First-principles data

Task: estimate the r²SCAN ΔSCF on r²SCAN+rVV10 geometries result for an I atom (bonded to 4 Cu of the surface; one of 2 alike) of reacted SiH2I2 (split into SiH2 (on Cu) and 2 × I (on Cu)) on pristine Cu(100) (coverage 0.99 per nm²) (remark: its lab check passed, but had no case like this; other products may be lower).
Answer: BE(I 3d5/2) relative to the Fermi edge with single-line experimental calibration 619.60 eV